bilayer of a-ZrO₂ on top of a-Al₂O₃, O atom (bonded to 3 Zr at 2.08 to 2.31 Å; 5.2 Å from the defect's centre; 4.5 Å into the amorphous ZrO2 from the interface) at an O vacancy (charge +1; spin moment 1 μB; 1.7 Å into the amorphous ZrO2 from the interface) in a stack
functional: r2SCAN ΔSCF on HSE06 geometries
remark: atoms' shifts narrowly missed their lab check; one small model of the interface; the mean of any spin-split line; includes a wider rearrangement of the stack; the carrier is trapped on other atoms nearby
O 1s core-level shift relative to the same atom in the defect-free structure: 0.57 eV

h-BN (space group P63/mmc), Au on B's site
functional: DD-RSH-CAM
zero-phonon transition energy for hole capture by the q = -1 defect: 3.67 eV
reorganisation energy λ for hole capture by a centre of charge -1: 0.41 eV
average phonon energy for hole capture in charge state -1: 133 meV
classical hole capture barrier from the configuration coordinate diagram (initial charge -1): 6.41 eV
luminescence band maximum for radiative capture of a hole by the defect with charge -1: 3.26 eV
emission bandwidth at 300 K for hole capture by a center of charge -1: 0.56 eV

pseudomorphic Zn on Ag(110)
functional: RPBE
remark: the same calculation in r2SCAN+rVV10 missed its lab check on wetting
layer 1 addition energy per atom, relative to the equilibrium bulk metal (negative: wets): -0.09 eV
areal energy cost of depositing the first monolayer from the bulk metal (negative if favorable): -0.12 J m-2
−E_ads per atom for the first monolayer, relative to free atoms (positive = bound): 0.83 eV
overlayer-to-subsurface energy difference per atom, E_sub − E_surf, for the first ML capped by one substrate layer: 0.05 eV

wurtzite GaN alloyed with B at 16.7% of the cation sites, (0001) monodomain film, in-plane biaxial strain -3%, a single quasi-random Ga₄₀B₈N₄₈ configuration
functional: DFT-r2SCAN
remark: the same calculation in r2SCAN+rVV10 missed its lab check
effective piezoelectric coefficient d33,f of a clamped film along the film normal: -0.67 pm/V

V_O near the a-HfO₂/a-InGaZn₄O₇ interface, a-InGaZn₄O₇ side, 6.7 Å from interface 1, local coordination 2 Ga + 1 Zn
functional: HISS
remark: one site in one model; one charge is only metastable; not converged with the cell's size; a lower structure may be missing; the same calculation in HSE06 missed its lab check
(+2/+1) charge transition level above the a-InGaZn₄O₇ VBM: 4.73 eV

zinc-blende SiGe (space group F-43m), interstitial O, an ordered alloy, charge 0, atom: Ge with 4 Si at 2.35 to 2.41 Å and 1 O at 2.88 Å, 2.9 Å from the defect
functional: PBEsol ΔSCF on r2SCAN geometries
remark: such values missed their lab check; one k-point can split like atoms by about 0.3 eV; it made Ge-O's shifts about four times too small
ΔBE(Ge 2p) vs. defect-free bulk: -0.18 eV

clean copper (111) surface, reaction C4H10N* → C4H9N + H* at a full inhibitor layer of butylamine (bound by BuNH2 → C4H10N* + ½ H2; 6.1 per nm²), slab cell with a surface area of 1.48 nm²
functional: transition-state theory on optB88-vdW//r2SCAN+rVV10
remark: r2SCAN+rVV10 missed its lab check on layers' densities and losses
k_B T² d ln k_fwd/dT at 250 °C: 1.03 eV
common logarithm of the forward-reaction rate coefficient in s⁻¹ at 250 °C: 3.5
log10(k_−1/s⁻¹) for the reverse step at 250 °C: 7.8
Arrhenius activation energy for desorption of the gaseous product at 250 °C: 0.88 eV
250 °C desorption rate constant of the gaseous product, as log10(k/s⁻¹): 9.7

cubic C (space group Fd3̄m, No. 227), Os at a substitutional site, minimum-energy configuration at every charge state
functional: DFT-HSE06
ε(+1/0) − E_VBM at ΔV/V = -1.5% (hydrostatic): 0.404 eV
ε(+1/0) − E_VBM at ΔV/V = +1.5% (hydrostatic): 0.409 eV
E_v-referenced +1/0 charge-state transition energy at -2% biaxial strain in the (001) plane, most favourable orientation: 0.406 eV
E_v-referenced +1/0 charge-state transition energy at +2% biaxial strain in the (001) plane, most favourable orientation: 0.238 eV
ε(+1/0) − E_VBM for the lowest-energy orientation under [110] uniaxial stress at -1% strain: 0.391 eV
ε(+1/0) − E_VBM for the lowest-energy orientation under [110] uniaxial stress at +1% strain: 0.362 eV

Ru(0001), with a full layer of H in fcc hollows, reaction HfCp(NMe2)3 → Hf(NMe2)3* + C5H5* (HfCp(NMe2)3 = (cyclopentadienyl)tris(dimethylamido)hafnium), 1.01 nm² cell, gas at 10 Pa
functional: transition-state theory on r2SCAN+rVV10
remark: this method missed its lab check on sticking probabilities; a lower, reacted state exists; another reaction may be faster; crowded by its periodic images; the product can fall back, so it assumes a further step that takes 1 s; with estimated vibrations
log10 of the net rate per site in s⁻¹ at 150 °C, ignoring competing reactions: -14.8
log10 of the net rate per site in s⁻¹ at 250 °C, ignoring competing reactions: -15.0
log10 of the net rate per site in s⁻¹ at 350 °C, ignoring competing reactions: -15.0
log10 of the net rate per site in s⁻¹ at 450 °C, ignoring competing reactions: -15.1

amorphous InGaZnO4, Zn atom (bonded to 5 O; 3.54 Å from the defect) at an O vacancy holding one H (charge -1; as H on metal; the missing O was bonded to 1 In and 3 Zn; nearest metals In at 1.4 Å, Zn at 2.2 Å, Zn at 2.4 Å, Zn at 3.0 Å and In at 3.2 Å)
functional: HSE06 on r2SCAN geometries
remark: such values missed their lab check; a learned potential made the glass; metals trap two of the electrons, and in HSE06 such forms are almost never as stable as charge +1; includes a lasting rearrangement of the glass; the sign means little, as η is near 1
⁶⁷Zn NQCC (C_Q): 8.0 MHz

the reaction Mo(N(CH3)2)3(NH)* + H* → Mo(N(CH3)2)2(NH)* + HN(CH3)2* on Mo/N-terminated β-Mo2N(001)
functional: RPBE//rev-vdW-DF2
remark: the saddle is only one stage's, and another may be higher; DFT didn't follow the whole path
reaction barrier referenced to the separately adsorbed reactants: 1.35 eV

C₂H₆/CoSi₂(111), clean surface, Si-Co-Si trilayer termination, molecular adsorbate, areal density 0.91 nm⁻²
functional: r2SCAN+rVV10
adsorption-induced deformation energy of the surface: 0.00 eV
adsorbate preparation energy: 0.00 eV
interaction energy between the deformed adsorbate and the deformed surface: -0.20 eV
change in nonlocal dispersion energy on adsorption: -0.15 eV